Calculated properties

Task: estimate the GGA-PBEsol result for the (100) surface of AuSn5P4 (space group I4/mmm) (5.9 Å film).
Answer: mean nearest-neighbour (NN) spacing 2.706 Å and minimum distance between any two atoms 2.678 Å

Q: What does vdW-DF-cx give for the (001) surface of Ta2MoGe2Si4 (space group C2) (19.8 Å film)?
A: The DOS within ~0.2 eV of E_F is 0.498 states/eV per atom.

Task: estimate the GGA-PBEsol result for the Pd_Pt defect in Fe₆CoPt (space group I4/mmm) (site fraction 1/4).
Answer: DOS within ~0.4 eV of E_F 0.777 states/eV per atom, DOS spin polarization near E_F -34.94 %, net spin magnetic moment per cell 72.39 Bohr magnetons and maximum site-projected spin moment 2.754 Bohr magnetons

Q: What does HISS give for a (111)-oriented film of Mg₃Ga (t ≈ 12 Å, outermost Ga atoms replaced with Y)?
A: The calculated band gap is 0.00 eV.